DFT results

Na₄Zn₂SnGe (Amm2) was studied in r2SCAN meta-GGA, where its Bader volume averaged over Na sites equals 11.2 Å³, its Bader volume averaged over Zn sites equals 27.9 Å³, its Bader volume averaged over Sn sites equals 52.5 Å³ and its Bader volume averaged over Ge sites equals 44.7 Å³.

Within r2SCAN meta-GGA, Ni2RhInB (P4/mmm) is found to have a Bader volume averaged over Ni sites of 11.8 Å³, a Bader volume averaged over Rh sites of 16.1 Å³, a Bader volume averaged over In sites of 15.6 Å³ and a Bader volume averaged over B sites of 7.0 Å³.

Sr3Au6Sn2Si (P-3m1) was studied in r2SCAN meta-GGA, where its Bader volume averaged over Sr sites equals 19.8 Å³, its Bader volume averaged over Au sites equals 28.4 Å³, its Bader volume averaged over Sn sites equals 34.1 Å³ and its Bader volume averaged over Si sites equals 10.5 Å³.

Within r2SCAN+U, YFe₂CmO₆ (Pmc2₁) is found to have a Bader volume averaged over Y sites of 12.2 Å³, a Bader volume averaged over Fe sites of 7.4 Å³, an average QTAIM atomic volume of Cm of 16.2 Å³ and a Bader volume averaged over O sites of 12.1 Å³.

Within r2SCAN meta-GGA, Mg₅AgIn₈ (I4̄) is found to have a Bader volume averaged over Mg sites of 8.5 Å³, a Bader volume averaged over Ag sites of 22.2 Å³ and a Bader volume averaged over In sites of 33.9 Å³.

Within r2SCAN meta-GGA, Pd₅Sb (Cmmm) is found to have a Bader volume averaged over Pd sites of 15.6 Å³ and a Bader volume averaged over Sb sites of 16.5 Å³.

Within r2SCAN meta-GGA, Hf₆MnCo₅ (Cmmm) is found to have a Bader volume averaged over Hf sites of 14.1 Å³, a Bader volume averaged over Mn sites of 17.3 Å³ and a Bader volume averaged over Co sites of 17.6 Å³.

Within r2SCAN meta-GGA, GdScO₃ (R3̄c) is found to have a Bader volume averaged over Gd sites of 15.2 Å³, a Bader volume averaged over Sc sites of 7.9 Å³ and a Bader volume averaged over O sites of 13.3 Å³.

Within r2SCAN+U, KGaPu₂Cl₈ (P2/m) is found to have a Bader volume averaged over K sites of 21.6 Å³, a Bader volume averaged over Ga sites of 24.8 Å³, a Bader volume averaged over Pu sites of 21.1 Å³ and a Bader volume averaged over Cl sites of 35.9 Å³.

Within r2SCAN meta-GGA, Ca₂GeS₄ (P2₁) is found to have a Bader volume averaged over Ca sites of 13.8 Å³, a Bader volume averaged over Ge sites of 12.1 Å³ and a Bader volume averaged over S sites of 30.5 Å³.

Hf₆AlSn₂ (P6̄2m) was studied in r2SCAN meta-GGA, where its Bader volume averaged over Hf sites equals 18.7 Å³, its Bader volume averaged over Al sites equals 21.9 Å³ and its Bader volume averaged over Sn sites equals 29.9 Å³.

Within r2SCAN meta-GGA, Rh₂InAs (P2₁/c) is found to have a Bader volume averaged over Rh sites of 17.4 Å³, a Bader volume averaged over In sites of 17.9 Å³ and a Bader volume averaged over As sites of 15.2 Å³.

Within r2SCAN+U, Ba₂VO₄ (P2₁/c) is found to have a Bader volume averaged over Ba sites of 24.1 Å³, a Bader volume averaged over V sites of 8.3 Å³ and a Bader volume averaged over O sites of 16.2 Å³.

YSc₃Hf (Pmma) was studied in r2SCAN meta-GGA, where its Bader volume averaged over Y sites equals 27.3 Å³, its Bader volume averaged over Sc sites equals 19.8 Å³ and its Bader volume averaged over Hf sites equals 39.6 Å³.

Within r2SCAN meta-GGA, MgAg₆Zn₆ (Immm) is found to have a Bader volume averaged over Mg sites of 7.3 Å³, a Bader volume averaged over Ag sites of 19.9 Å³ and a Bader volume averaged over Zn sites of 13.9 Å³.

Within r2SCAN meta-GGA, BaSrCa2Pt (P4/mmm) is found to have a Bader volume averaged over Ba sites of 48.4 Å³, a Bader volume averaged over Sr sites of 28.8 Å³, a Bader volume averaged over Ca sites of 25.4 Å³ and a Bader volume averaged over Pt sites of 69.6 Å³.